{"formula": "Sc3NiRh2In3", "sg": "P-62m", "xc": "r²SCAN", "mean Bader charge on scandium atoms [e]": 1.56, "mean Bader charge on nickel atoms [e]": -0.88, "mean Bader charge on rhodium atoms [e]": -1.63, "mean Bader charge on indium atoms [e]": -0.18}